Computed values

At the RPBE//rev-vdW-DF2 level, the reaction BHOH* → BOH* + H* on Mo(110) (remark: not checked against measurements) shows a reaction energy with each species adsorbed separately of -0.14 eV.